DFT results

Crystal	Space group	System	Functional	Remark	Result	measured
tetragonal perovskite O3PbV	-	magnetic ordering: ferromagnetic	PBE+D3(BJ)	-	largest local magnetic moment (spin contribution) 0.965 μB	-
As3Mn2O10	P2_1/m, no. 11	-	PBE+U	-	largest local magnetic moment (spin contribution) 4.340 μB	-
Mn3Ni5	Im-3m, no. 229	-	PBEsol	-	largest local magnetic moment (spin contribution) 3.270 μB	-
Zn3Fe4O6F6	I-42m	-	PBE+U	-	largest local magnetic moment (spin contribution) 4.130 μB	-
La8Ni2O17V2	C2, no. 5	-	PBE+U	-	largest local magnetic moment (spin contribution) 1.870 μB	-
F7MnNaZn2	Imma, no. 74	-	r2SCAN	-	largest local magnetic moment (spin contribution) 4.650 μB	-
CuO4V2	P-1, no. 2	-	PBE+U	-	largest local magnetic moment (spin contribution) 1.850 μB	-
O6Sc3Ti	P-62m, no. 189	lattice parameters set to Y3TiO6 values	HSEsol	-	largest local magnetic moment (spin contribution) 0.506 μB	-
HfNbO8VZr	I-4, no. 82	-	PBEsol	-	largest local magnetic moment (spin contribution) 1.317 μB	-
CrS3Sb	-	two-dimensional (2D) nanosheet, both in-plane lattice constants changed by +2.4%	HSE03	-	largest local magnetic moment (spin contribution) 3.289 μB	-
LiNaNi2O4	C2/m, no. 12	-2% equibiaxial strain in (001)	PBE	-	largest local magnetic moment (spin contribution) 0.699 μB; strain energy 6.145 meV atom⁻¹; mean in-plane stress σ∥ (positive = tensile) -5.118 GPa	-
CrMnO4V	C2/c, no. 15	-	r2SCAN	-	largest local magnetic moment (spin contribution) 4.450 μB	-
BaNaO4V	P3m1, no. 156	-	r2SCAN	-	largest local magnetic moment (spin contribution) 0.000 μB	-
Cl3Cr	-	two-dimensional (2D) nanosheet	PBE	-	largest local magnetic moment (spin contribution) 2.637 μB	-
Eu4CoSn12	Im-3m	-	PBE+U	-	largest local magnetic moment (spin contribution) 6.730 μB	-
Cs2F12Fe3Na	C2/m, no. 12	-	r2SCAN	-	largest local magnetic moment (spin contribution) 4.280 μB	-
MgNb2O9V2	Cmc2_1, no. 36	-	r2SCAN	-	largest local magnetic moment (spin contribution) 1.810 μB	-
AgCrS4Zr	P2/m, no. 10	-	PBEsol	-	largest local magnetic moment (spin contribution) 2.812 μB	-
PdFe	Pm-3m	-	PBEsol	not the ground state	largest local magnetic moment (spin contribution) 3.037 μB	PdFe (CuAu type, P4/mmm): ordered moment 2.9 μB (for Fe, ordered state)
Eu2Ga10Pd	I4/mmm, no. 139	-	PBE+U	-	largest local magnetic moment (spin contribution) 6.730 μB	-
orthorhombic CrO3Y	-	+2% equibiaxial strain in (100)	PBE+U	not the ground state	largest local magnetic moment (spin contribution) 2.808 μB	unstrained CrO3Y (Pnma): ordered moment 2.96 μB (for Cr, 4.2 K)
Mn2SSe	P3m1, no. 156	-	PBE	-	largest local magnetic moment (spin contribution) 4.246 μB	-
BiNiY	F-43m, no. 216	lattice parameters set to YPdBi values	PBE	-	largest local magnetic moment (spin contribution) 0.000 μB	-
BaFe2O6Ti	R3, no. 146	lattice parameters set to BaFe2HfO6 values	PBE	-	largest local magnetic moment (spin contribution) 3.723 μB	-